Relaxed structures from a DFT study of the aqueous cleavage of the In-O bond of In(OH)2(H2O)-OZn(OH)(H2O)2 (a cluster model of an oxide of In, Ga, Zn or Sn, such as IGZO or ITO) by HF2⁻; 3 further explicit waters

They can include metastable forms and fragments. Learned potentials proposed many of the starting structures.

An intermediate (2 F, 16 H, 1 In, 10 O and 1 Zn atoms, charge -1, singlet), relaxed in B3LYP-D4 in a continuum of water:
30
pbc="F F F"
O 1.456 -1.967 1.62
Zn -0.77 -1.844 1.031
O -0.935 3.447 -1.035
O -1.075 -3.74 1.151
O -0.211 -0.644 -0.448
In -0.703 1.445 -0.46
O -1.106 1.635 1.639
O -0.035 1.232 -2.687
O 1.544 1.783 0.07
F 2.574 -0.541 -0.272
F -2.701 0.818 -0.922
O -2.858 -1.417 0.4
O 2.241 -0.192 -2.844
O -1.082 -0.655 2.701
H 1.98 -1.47 0.935
H 1.782 -2.879 1.585
H -1.252 3.951 -0.271
H 0.755 -0.725 -0.547
H -0.263 -4.19 1.42
H -1.968 2.059 1.772
H 0.825 0.731 -2.779
H 2.043 0.917 -0.04
H 0.12 2.101 -3.089
H -1.102 0.316 2.324
H -2.879 -0.551 -0.097
H -3.468 -1.307 1.145
H 2.461 -0.355 -1.888
H 1.968 2.416 -0.53
H 2.987 0.317 -3.197
H -0.33 -0.691 3.313

An intermediate (2 F, 16 H, 1 In, 10 O and 1 Zn atoms, charge -1, singlet), relaxed in B3LYP-D4 in a continuum of water:
30
pbc="F F F"
O -0.908 0.982 -1.968
Zn 0.828 0.149 -2.367
O 2.192 1.68 -1.957
O 1.401 -0.476 -4.088
O 0.903 -1.128 -0.832
In 0.372 -0.762 1.209
O -0.227 -0.199 3.157
O -2.719 -0.836 -1.511
O -1.665 -1.632 0.796
F 1.19 -2.592 1.798
F 1.953 2.495 0.43
O -0.369 1.276 0.552
O 2.431 0.238 1.477
O -2.82 -0.667 3.066
H -1.121 1.754 -2.51
H 2.135 2.029 -1.009
H 3.116 1.426 -2.097
H -3.283 0.178 2.965
H 0.874 -1.238 -4.365
H -0.66 1.235 -0.42
H -2.054 -0.122 -1.773
H -2.076 -1.348 -0.074
H -2.271 -1.322 1.517
H 2.663 0.329 2.415
H 0.429 1.871 0.54
H 1.63 -1.765 -0.891
H 0.196 -0.783 3.804
H 2.353 1.179 1.115
H -2.641 -1.525 -2.188
H -1.852 -0.426 3.209

An intermediate (2 F, 16 H, 1 In, 10 O and 1 Zn atoms, charge -1, singlet), relaxed in B3LYP-D4 in a continuum of water:
30
pbc="F F F"
O -2.575 0.538 0.677
Zn -1.457 1.27 -0.849
O -1.957 0.114 -2.421
O -1.45 3.165 -0.942
O 0.238 0.308 -0.2
In 0.008 -2.096 0.031
O -0.684 -2 -1.941
O -1.404 -1.585 1.481
O 2.084 -2.005 0.238
F 0.8 1.288 1.954
F -0.167 -4.166 0.246
O 2.596 0.011 -1.442
O 2.394 -0.728 2.663
O -0.204 3.724 1.433
H -2.148 -0.329 1.041
H -1.459 -0.794 -2.296
H -1.691 0.47 -3.283
H 1.056 0.4 -0.76
H -0.933 3.473 -1.701
H -1.14 -2.82 -2.184
H 1.819 0.053 2.48
H 2.467 -2.892 0.161
H -0.961 -1.4 2.324
H -0.644 3.573 0.558
H 2.59 -0.793 -0.851
H 3.3 0.58 -1.096
H 0.492 0.713 0.739
H -3.495 0.327 0.452
H 2.346 -1.242 1.822
H 0.178 2.845 1.664

An intermediate (2 F, 16 H, 1 In, 10 O and 1 Zn atoms, charge -1, singlet), relaxed in B3LYP-D4 in a continuum of water:
30
pbc="F F F"
O -2.561 1.462 -0.058
Zn -0.704 2.011 -0.195
O -2.574 -1.037 0.164
O 0.125 3.602 0.454
O 0.306 0.306 0.556
In -0.517 -1.835 -0.22
O -0.492 -0.947 -2.125
O -0.439 -2.441 1.795
O 1.723 -2.236 -0.539
F 2.702 0.079 -0.189
F -1.093 -3.717 -0.925
O 2.557 1.761 -2.167
O 0.078 -0.262 3.135
O -0.157 1.598 -2.116
H -3.02 1.9 0.673
H -2.605 0.016 0.11
H -2.885 -1.276 1.052
H 1.292 0.31 0.312
H -0.446 4.047 1.096
H -1.28 -1.213 -2.621
H -0.149 -1.165 2.741
H 2.082 -2.838 0.132
H 0.229 -3.132 1.912
H 0.824 1.726 -2.205
H 2.885 2.616 -1.851
H 2.686 1.132 -1.404
H 0.256 0.246 1.554
H 2.217 -1.362 -0.421
H -0.742 0.061 3.537
H -0.299 0.587 -2.19

The products' complex (2 F, 16 H, 1 In, 10 O and 1 Zn atoms, charge -1, singlet), relaxed in B3LYP-D4 in a continuum of water:
30
pbc="F F F"
O -2.331 1.483 -0.276
Zn -1.365 1.738 -2.061
O -1.316 -0.214 -2.574
O -2.253 2.87 -3.308
O 0.529 2.184 -1.531
In 0.625 -0.88 0.81
O -0.563 0.824 1.423
O 1.673 0.042 -0.815
O -0.761 -1.67 -0.629
F 2.164 -0.441 2.172
F -0.307 -2.074 2.339
O 1.945 -2.808 0.375
O 0.988 -4.317 2.416
O 0.46 3.228 0.99
H -2.769 2.287 0.043
H -1.078 -0.843 -1.75
H -0.68 -0.422 -3.275
H 1.027 1.309 -1.267
H -1.82 3.735 -3.344
H -0.931 0.673 2.306
H 1.568 -4.342 3.191
H -1.581 -1.95 -0.199
H 2.583 0.238 -0.55
H 0.118 2.326 1.263
H 1.686 -3.199 -0.474
H 1.726 -3.493 1.059
H 0.534 2.708 -0.69
H -1.653 1.206 0.459
H 0.436 -3.493 2.522
H 1.347 3.295 1.375

The reactants' complex (2 F, 16 H, 1 In, 10 O and 1 Zn atoms, charge -1, singlet), relaxed in B3LYP-D4 in a continuum of water:
30
pbc="F F F"
O -1.752 1.276 1.416
Zn 0.144 0.224 1.103
O -1.06 -1.487 0.515
O 1.981 -0.797 0.704
O 0.225 1.065 -0.774
In 0.358 -0.285 -2.414
O -0.247 -2.232 -1.898
O -1.946 0.059 -2.618
O 0.487 0.446 -4.347
F 1.228 1.245 4.38
F -3.082 -0.029 -0.342
O 0.127 -0.585 3.083
O 1.179 1.928 1.959
O 2.39 -0.726 -1.864
H -2.381 0.845 0.762
H -1.913 -1.07 0.228
H -0.711 -1.885 -0.337
H 1.949 -1.73 0.963
H 2.206 -0.791 -0.292
H -2.131 1.115 2.294
H -2.15 0.919 -3.017
H 1.42 0.47 -4.607
H -0.77 -0.76 3.404
H 1.283 1.751 2.953
H 0.533 0.105 3.714
H -0.532 1.658 -0.883
H 0.533 -2.806 -1.883
H 2.076 2.007 1.604
H -2.417 0.052 -1.721
H 2.971 0.018 -2.084
